Calculated properties

Within r2SCAN, the (121) surface of Br₁₆Cd₃Zn₅ in No. 5 is found to have a surface energy σ of 0.16 J/m^2. Within r2SCAN+rVV10, the (113̄) surface of MgNd₂O₆Ti in No. 14 is found to have a surface energy σ of 1.57 J/m^2. The (103) surface of α-MoSi₂ was studied in r2SCAN, where its surface energy σ equals 2.42 J/m^2. Within r2SCAN+rVV10, the (110) surface of YTe2 in P4/nmm is found to have a surface energy σ of 0.51 J/m^2. The (110) surface of Cu7Al in Fm-3m was studied in r2SCAN, where its surface energy σ equals 1.80 J/m^2. Within r2SCAN, the (001) surface of O₈TiZr₃ in No. 1 is found to have a surface energy σ of 1.23 J/m^2. Within r2SCAN, the (001) surface of RuTcY in No. 38 is found to have a surface energy σ of 1.97 J/m^2. Within r2SCAN, the (415̄0) surface of Co₃LiNi₄Si₁₄ in No. 146 (non-spin-polarized) is found to have a surface energy σ of 1.43 J/m^2.